First-principles data

With GGA-PBEsol, we obtain for the band of the torsion of SiH bonded to Si (mixed with the bend of H bonded to two Si; one mode per cell) at the reacting site after the step SiH3* → SiH* + H2(g) (at two bonded surface atoms (Si-SiH3 and Si-H)) on otherwise H-passivated (110) surface of Si (1.3 nm² cell) (remark: not checked against measurements; the product may have lower forms) an integrated IR absorption intensity per cell, polarised along the surface normal of 0.6 km/mol. Calculations on the band of the Si-O stretch of O bonded to two Hf and Si (mixed with the skeletal bend at Si bonded to three C and O; one mode per cell) at the reacting site after the step O-H* + SiMe3(NMe2) → O-SiMe3* + HNMe2 on hydroxylated (1̄11)-oriented monoclinic HfO₂ surface with 2.3 × 10¹⁴ terminal and 2.3 × 10¹⁴ bridging OH per cm² (1.3 nm² cell) with r²SCAN+rVV10 (remark: not checked against measurements; the product may have lower forms) yield an integrated IR absorption intensity per cell, polarised along the surface normal of 220 km/mol. Calculations on the band of the Si-O stretch of O bonded to Hf and Si (mixed with the motion of the slab's own bonds; one mode per cell) at the reacting site before the step O-H* + O-HfCl3* → (O)2HfCl2* + HCl (earlier: HfCl4 binds at O-H and loses Cl as HCl) on amorphous SiO2 with 4.1 OH per nm² (1.5 nm² cell) with r²SCAN+rVV10 (remark: not checked against measurements; one small patch, and a learned potential made the glass) yield an integrated IR absorption intensity per cell, polarised along the surface normal of 330 km/mol. With GGA-PBEsol, we obtain for the band of the bend of NH bonded to Al and Hf (mixed with the rock of NH2 bonded to Al; the lower in wavenumber of 2 such; one mode per cell) at the reacting site after the step N-H* + Hf(NMe2)4 → N-Hf(NMe2)3* + HNMe2 on AlN(101̄0) slab with a single H adsorbed on every top-layer N and a single NH₂ on every top-layer Al (0.9 nm² cell) (remark: not checked against measurements; the product may have lower forms) an integrated IR absorption intensity per cell, polarised along the surface normal of 1.1 km/mol. With GGA-PBEsol, we obtain for the band of the N-H stretch of hydrogen-bonded NH bonded to Hf and Si (one mode per cell) at the reacting site after the step N-H* + HfCp(NMe2)3 → N-Hf(C5H5)(NMe2)2* + HNMe2 on β-Si₃N₄(0001) with surface densities of 6.0 nm⁻² for NH₂ and 6.0 nm⁻² for NH (1.5 nm² cell) (remark: not checked against measurements; the product may have lower forms) an integrated IR absorption intensity per cell, polarised along the surface normal of 64 km/mol. Calculations on the band of the antisymmetric Si-C stretch of CH3 bonded to Si (mixed with the rock of CH3 bonded to Si; 2 modes per cell) at the reacting site after the step O-H* + SiMe3(NMe2) → O-SiMe3* + HNMe2 on amorphous Al₂O₃ surface with 7.2 OH groups per nm² (1.1 nm² cell) with rev-vdW-DF2 (remark: not checked against measurements; one small patch, and a learned potential made the glass; the product may have lower forms) yield an integrated IR absorption intensity per cell, polarised along the surface normal of 2.4 km/mol. With r²SCAN+rVV10, we obtain for the band of the bend of GeH bonded to three Ge (6 modes per cell) at the reacting site after the step H2S(g) → SH* + H* (at two bonded surface atoms (bare Ge and bare Ge)) on otherwise H-passivated (110) surface of Ge (1.4 nm² cell) (remark: not checked against measurements; this method's intensities are noisy on Si and Ge, and weak ones by twofold or more; the product may have lower forms) an integrated IR absorption intensity per cell, polarised along the surface normal of 4.5 km/mol.